Simulation summary

second intermediate in the aqueous cleavage of the Si-P bond of SiH2(OH)-PH2 (a cluster model of phosphorus-doped silicon) by OH⁻, 3 further explicit waters, etchant at 1 mol/L, associative path; at this point: with the bond broken and a new group on the center by B3LYP-D4/C-PCM -> Si-P bond distance (bond to the leaving group) 4.017 angstrom